Computed values

- CoPt4CuAl2 [P4/mmm]: r2SCAN meta-GGA ρ 14.41 g/cc, E_hull (compound itself excluded from the hull) 23 meV per atom, E_coh per atom 5.51 eV/atom, N(EF) 0.32 per eV per atom
- LuOsGe [I4/mmm]: r2SCAN meta-GGA ρ 12.79 g/cc, E_hull (compound itself excluded from the hull) 461 meV per atom, E_coh per atom 5.61 eV/atom, N(EF) 0.66 per eV per atom
- alpha-GaO(OH) [Pnma]: r2SCAN meta-GGA ρ 5.20 g/cc, E_hull (compound itself excluded from the hull) -13 meV per atom, E_coh per atom 4.44 eV/atom [experiment: density 5.23 g/cm³ (orthorhombic, 298 K)]
- Ga2AlI5 [P21/c]: r2SCAN meta-GGA ρ 3.81 g/cc, E_hull (compound itself excluded from the hull) 61 meV per atom, E_coh per atom 2.47 eV/atom
- α-PtO2 [P63mc]: r²SCAN+D4 ρ 10.65 g/cc, E_hull (compound itself excluded from the hull) 66 meV per atom [experiment: PtO2 (phase not stated): density 10200 kg/m³ (298 K)]
- TmCu2Si2 [I4/mmm]: r2SCAN meta-GGA ρ 7.70 g/cc, E_hull (compound itself excluded from the hull) -95 meV per atom, N(EF) 0.20 per eV per atom
- Li3MgAlTe4 [Pnma]: r2SCAN meta-GGA ρ 3.90 g/cc, E_hull (compound itself excluded from the hull) 33 meV per atom, E_coh per atom 3.11 eV/atom
- NaTmF4 [I41/amd]: r2SCAN meta-GGA ρ 5.95 g/cc, E_hull (compound itself excluded from the hull) 17 meV per atom
- AgCdCr2O8 [C2/m]: r²SCAN+U ρ 4.40 g/cc, E_hull (compound itself excluded from the hull) 21 meV per atom
- CaCuAs [P-6m2]: r2SCAN meta-GGA ρ 4.91 g/cc, E_coh per atom 3.85 eV/atom, N(EF) 0.256 per eV per atom
- RbPaO3 [Fd-3m]: r²SCAN+rVV10 ρ 6.35 g/cc, E_coh per atom 6.58 eV/atom
- K2NiF4-type Rb2CdCl4: r²SCAN+rVV10 ρ 3.28 g/cc, E_hull (compound itself excluded from the hull) 16 meV per atom, E_coh per atom 3.13 eV/atom
- Rb2O [P-3m1]: r²SCAN+rVV10 ρ 3.69 g/cc, E_coh per atom 2.56 eV/atom [experiment: Rb2O (Fm-3m): density 4 g/cm³; Rb2O (cubic, Fm-3m): cohesive energy 2.569 eV per atom (0 K)]
- Ba2ZnF6 [Cmce]: DFT (PBEsol) ρ 5.65 g/cc
- Sr3Ge2O7 [I4/mmm]: r2SCAN meta-GGA ρ 5.93 g/cc, E_hull (compound itself excluded from the hull) 76 meV per atom, E_coh per atom 5.33 eV/atom
- Sr7Ni5Ga2O20 [C2]: r²SCAN+U ρ 5.52 g/cc, E_hull (compound itself excluded from the hull) 36 meV per atom
- Pb(HF2)F [P21/m]: r²SCAN+rVV10 ρ 6.30 g/cc, E_hull (compound itself excluded from the hull) 39 meV per atom, E_coh per atom 3.84 eV/atom
- Ca2InN [P63/mmc]: r²SCAN+rVV10 ρ 3.83 g/cc, E_coh per atom 3.77 eV/atom, N(EF) 0.321 per eV per atom [experiment: Ca2InN (orthorhombic): density 3.915 g/cm³ (single crystal, 160 K, X-ray density from lattice parameters)]
- Pr3Cu4Ge4 [Immm]: r2SCAN meta-GGA ρ 7.67 g/cc, E_hull (compound itself excluded from the hull) 30 meV per atom, N(EF) 0.23 per eV per atom
- Ru2B3 [P63/mmc]: r2SCAN meta-GGA ρ 8.33 g/cc, E_hull (compound itself excluded from the hull) -27 meV per atom, E_coh per atom 6.59 eV/atom, N(EF) 0.19 per eV per atom [experiment: density 8.32 g/cm³ (hexagonal, theoretical density from lattice)]
- YNiGa2 [Cmcm]: r2SCAN meta-GGA ρ 6.96 g/cc, E_hull (compound itself excluded from the hull) 14 meV per atom, E_coh per atom 4.31 eV/atom, N(EF) 0.36 per eV per atom
- Ba3Nd8CdPd4O20 [I4]: r2SCAN meta-GGA ρ 7.46 g/cc, E_hull (compound itself excluded from the hull) 53 meV per atom
- Pb2InBr5 [I4/mcm]: r²SCAN+rVV10 ρ 6.31 g/cc, E_hull (compound itself excluded from the hull) 7 meV per atom, E_coh per atom 3.01 eV/atom
- LiZnVS4 [I-4]: r²SCAN+rVV10 ρ 2.76 g/cc, E_coh per atom 3.88 eV/atom
- TiNiBi [F-43m]: r²SCAN+rVV10 ρ 9.52 g/cc, E_hull (compound itself excluded from the hull) 102 meV per atom, E_coh per atom 4.36 eV/atom, N(EF) 0.74 per eV per atom
- NpPd2Si2 [I4/mmm]: r2SCAN meta-GGA ρ 9.66 g/cc, E_hull (compound itself excluded from the hull) -67 meV per atom, E_coh per atom 5.22 eV/atom, N(EF) 0.56 per eV per atom
- chalcopyrite ZnSnP2: r²SCAN+rVV10 ρ 4.57 g/cc, E_hull (compound itself excluded from the hull) -32 meV per atom, E_coh per atom 3.33 eV/atom [experiment: density 4.52 g/cm³ (chalcopyrite, 298 K, X-ray)]
- ErP [Fm-3m]: r2SCAN meta-GGA ρ 7.48 g/cc, N(EF) 0.08 per eV per atom [experiment: density 7.472 g/cm³ (X-ray)]
- W4TcP5 [P-6m2]: r2SCAN meta-GGA ρ 11.44 g/cc, E_hull (compound itself excluded from the hull) 21 meV per atom, E_coh per atom 5.96 eV/atom, N(EF) 0.40 per eV per atom
- Er5Pt4 [R-3m]: r2SCAN meta-GGA ρ 13.44 g/cc, N(EF) 0.584 per eV per atom
- TcPt3B [P-3m1]: r2SCAN meta-GGA ρ 17.32 g/cc, E_hull (compound itself excluded from the hull) 88 meV per atom, E_coh per atom 6.08 eV/atom, N(EF) 1.18 per eV per atom
- Rh3Te8 [P2/m]: DFT (PBEsol) ρ 8.08 g/cc, N(EF) 0.51 per eV per atom